Calculated properties

Within r²SCAN+rVV10, H2 adsorbed on α-cristobalite SiO2(101) with a mixed termination of 2.4 trimethylsiloxy and 2.4 OH nm⁻² (not dissociated, surface concentration 0.61E14 cm-2) (remark: one of several forms of this termination) is found to have a shortest nonbonded distance from adsorbate H to surface O of 2.57 Å and a largest change in H-H bond length on adsorption of 0.005 Å.